Simulation summary

GGA-PBEsol predicts that the band of the O-H stretch of weakly hydrogen-bonded OH bonded to Si (the lower in wavenumber of 2 such; one mode per cell) at the reacting site before the step O-H* + GaMe3 → O-GaMe2* + CH4 on α-cristobalite SiO2(101) surface with 4.9 single silanol groups per nm² (A_cell = 1.6 nm²) (remark: such values missed their lab check in r2SCAN+rVV10) has a harmonic normal-mode frequency of 3493 cm⁻¹.